formula	case	theory	remark	result
amorphous Si3N4 film surface with NH2 and NH site densities of 4.3 and 4.3 nm⁻², respectively	reaction N-H* + HfCp(NMe2)3 → N-Hf(C5H5)(NMe2)2* + HNMe2 (HfCp(NMe2)3 = (cyclopentadienyl)tris(dimethylamido)hafnium) at a full inhibitor layer of CF3COOH (bound by CF3COOH + NH2* → C2O2F3* + NH3; 3.4 per nm²), in-plane cell area 1.16 nm²	r²SCAN+rVV10	not checked against measurements; from a constrained structure, not a true saddle; its edge-sharing tetrahedra may be unusually reactive; one patch of a glass that a learned potential made; the slab has a lower form	transition-state energy relative to the separated reactants 1.67 eV; ΔE‡ (from the adsorbed state) 2.51 eV; change in transition-state energy due to the inhibitor (inhibited − uninhibited, most favorable site on each) 2.15 eV
Ta adatom on bare TaC(100)	-	r²SCAN+rVV10	this method missed its lab check on metal adatoms	energy of adsorption from the free atom (negative for stable adsorption) -5.163 eV
α-cristobalite SiO2(101) with 4.9 single silanols per nm²	band of the antisymmetric Si-O stretch of O bonded to two Si (one mode per cell) at the reacting site after the step O-H* + SiMe3Cl → O-SiMe2Cl* + CH4, 1.6 nm² cell	r²SCAN+rVV10	not checked against measurements; the product may have lower forms	absolute IR intensity A per cell (E-field perpendicular to the surface) 330 km/mol
the reaction Mo(C2H5)F2* → MoF2* + C2H5* on Mo(110)	-	optB88-vdW//rev-vdW-DF2	this method puts whole depositions too far uphill	reaction energy with each species adsorbed separately -0.66 eV